r2SCAN+rVV10 predicts that the reaction Ga(CH3)3(g) + H* → Ga(CH3)2* + CH4(g) (exchange with a surface group; the two bonds swap partners) at a surface Ge atom on H-covered Ge(111) (1.25 nm² cell) has a change in activation energy on including ZPE, with the adsorbed state as the initial state of 0.01 eV, a ZPE correction to the apparent activation barrier, measured from the separated reactants of 0.03 eV, a ZPE correction to the adsorption energy of the unreacted adsorbed state of 0.03 eV and a ZPE contribution to the overall reaction energy, with reactants and products both at infinite separation of 0.09 eV. HISS predicts that Nb_Al in sapphire (aluminium oxide) (total spin moment of 2 μB in the 0 charge state and 3 μB in the -1 charge state) (remark: this method missed its lab check) has a (−/0) level relative to the valence band maximum of 6.85 eV and a (−/0) level's depth below the conduction band minimum of 2.60 eV.